At the r²SCAN level, manganese gallium nitride in Pm-3m shows a magnetisation with spins free to turn of 0.00 T and a lead of the lowest order, collinear or not, over parallel spins of 181 meV per magnetic atom.